First-principles data

[rev-vdW-DF2] one Hf atom on free-standing monolayer 1H-NbS2 with one S vacancy in the upper face, where it lands from above, in a periodic sheet of 47 atoms: E_vac − EF on the atom's side = 5.45 eV
[rev-vdW-DF2//r²SCAN+rVV10] Br/TiN(100) with 2.8 Br atoms nm⁻² adsorbed on the originally clean surface, A = 0.71 nm² per surface cell: vacuum level relative to the Fermi level = 5.45 eV, ΔWF vs. unmodified surface = 2.26 eV
[DFT (r2SCAN)] Rh [Fm-3m, cubic], freestanding (110) thin film (t = 1.35 nm), 10-atomic-layer-thick film (remark: this method missed its lab check on elements' work functions; magnetic here, unlike the bulk, perhaps spuriously): workfunction ϕ = 4.64 eV
[rev-vdW-DF2] an adlayer of atomic O on Si-terminated hexagonal MoSi2(10-11), 1.07 nm² cell (remark: the surface itself rearranges; at best metastable in rev-vdW-DF2; lies above a mixture of thinner and denser layers in rev-vdW-DF2; may be far too high, as forms that rebuild the surface were set aside): eΦ at an adsorbate coverage of 16.9 per nm² = 5.87 eV, average Bader charge per adsorbate at a coverage of 16.9 nm⁻² = -1.52 e
[rev-vdW-DF2] H overlayer of adatoms on Al-terminated Al3Ta(110), lateral cell area: 1.4 nm² (remark: the surface itself rearranges): eΦ at an adsorbate coverage of 15.1 per nm² = 4.30 eV, average Bader charge per adsorbate at a coverage of 15.1 nm⁻² = -0.73 e, eΦ at an adsorbate coverage of 17.2 per nm² = 4.42 eV, average Bader charge per adsorbate at a coverage of 17.2 nm⁻² = -0.73 e, eΦ at an adsorbate coverage of 23.7 per nm² = 4.66 eV, average Bader charge per adsorbate at a coverage of 23.7 nm⁻² = -0.72 e
[r²SCAN+rVV10] bare Cu(100) surface, inhibitor layer of (dimethylamino)trimethylsilane (bound by SiMe3(NMe2) → SiC5H14N* + ½ H2), 1.01 nm² supercell, coverage of 1.0 molecules/nm²: electronic work function (eWF) = 3.56 eV
[DFT (r2SCAN)] TaN [P-6m2], free-standing 0.51 nm thick (10-10) film, 4 atomic layers, unlike faces with the top one Ta-terminated (remark: this method missed its lab check on elements' work functions): average work function of the top and bottom surfaces = 5.62 eV
[rev-vdW-DF2] molybdenum (111) surface with adsorbed CH3O, lateral cell area: 1.2 nm²: eΦ at an adsorbate coverage of 6.7 per nm² = 2.87 eV, average Bader charge per adsorbate at a coverage of 6.7 nm⁻² = -0.63 e, eΦ at an adsorbate coverage of 8.3 per nm² = 3.00 eV, average Bader charge per adsorbate at a coverage of 8.3 nm⁻² = -0.59 e, eΦ at an adsorbate coverage of 10.0 per nm² = 3.00 eV, average Bader charge per adsorbate at a coverage of 10.0 nm⁻² = -0.58 e